According to DD-PBE0 on HSE06 geometries, an Al-on-Ge substitution (AlGe) in α-quartz GeO2 (charge 0, spin 1/2, about C1 symmetry, nucleus: Ge with 4 O at 1.73 to 1.75 Å, 3.71 Å from the atom with the most spin) (remark: HSE06, which gave the structure, may spread the hole too far) has a ⁷³Ge NQCC (eQV_zz/h) of -14.9 MHz and a Voronoi spin population of the atom of -0.001 electrons.